DFT results

rev-vdW-DF2 run on hydroxylated (001)-oriented monoclinic HfO2 surface with 7.6 × 10¹⁴ bridging OH/cm², band of the bend of OH bonded to two Hf (the 2nd highest in wavenumber of 3 such; 4 modes per cell) at the reacting site before the step O-H* + HfCl4 → O-HfCl3* + HCl, 1.1 nm² surface cell (remark: not checked against measurements) finished: I_IR per cell (E ⊥ surface) = 80 km/mol
CCSD(T)//ωB97X-D3(BJ) run on dissociative ionization of gas-phase AlHBr2 by electron impact to give AlBr2⁺ + H + 2e⁻ (remark: not checked against measurements) finished: thermochemical reaction threshold ΔE(0 K) = 11.07 eV
scalar-relativistic PBE0 run on an isolated pair of neutral O and Sb atoms, lowest electronic state found, relative to the separate atoms (remark: not checked against measurements) finished: interaction energy at a separation of 0.5 Å = 833.6 eV, interaction energy at a separation of 0.6 Å = 468.5 eV, interaction energy at a separation of 0.7 Å = 276.4 eV, interaction energy at a separation of 0.8 Å = 170.6 eV, interaction energy at a separation of 0.9 Å = 108.1 eV, interaction energy at a separation of 1 Å = 67.71 eV
r2SCAN+rVV10 run on ethylene glycol adsorbed on α-cristobalite SiO2(101) with 4.9 single silanols per nm², molecular adsorption, coverage 0.61 nm⁻² finished: energy cost of deforming the surface to its adsorbed geometry = 0.40 eV, ΔE_def of the adsorbate = 0.08 eV, interaction energy of the deformed adsorbate and surface = -1.55 eV, nonlocal dispersion component of E_ads = -0.19 eV